a-InGaZnO$_4$ (low density, 5.24 g/cc), O atom (bonded to 2 Ga and 1 Zn; to 2 Ga and 2 Zn without the defect; 3.96 Å from the defect) at interstitial H (charge -1; as H on metal; nearest metals In at 1.8 Å, In at 1.9 Å, Zn at 2.8 Å, Zn at 3.0 Å and Zn at 3.3 Å); DFT (r2SCAN) (remark: not checked against measurements; a learned potential made the glass; usually not the lowest form at this charge; includes a lasting rearrangement of the glass; without the cell's charged background, about 0.2 eV higher per unit of positive charge; with the core hole its sign may differ); initial-state O 1s core-level shift (CLS) from the mean O binding energy in the defect-free film 0.35 eV; initial-state chemical shift of the O 1s XPS binding energy from the same atom's defect-free value -0.31 eV